Computed values

Ni [Fm3̄m, cubic], under (111)[11̄0] shear, all other stress components relaxed; PBEsol; relative volume change at 15.8% shear strain: 0.7 %; relative volume change at 17.5% shear strain: 0.8 %